DFT results

Within r2SCAN+rVV10, an unsupported 16-cation-layer HfO2 (011) slab cleaved from the monoclinic P21/c phase (without adsorbed species) (remark: not checked against measurements) is found to have a mean cation Bader charge in cation layer 7 (counted from the surface, mean of both faces) of 2.65 e and a mean cation Bader charge in cation layer 8 (counted from the surface, mean of both faces) of 2.65 e.
a free-standing Hf0.5Zr0.5O2 slab (parent phase: polar orthorhombic Pca21, orientation: (011), cation layers: 8) ([001] polar axis, Hf and Zr on alternating atomic planes, H2O adsorbed on both surfaces at 5 per 37 Å² each) was studied in r2SCAN+rVV10 (remark: not checked against measurements), where its mean cation Bader charge in cation layer 7 (counted from the polarization's positive face) equals 2.67 e and its mean cation Bader charge in cation layer 8 (counted from the polarization's positive face) equals 2.69 e.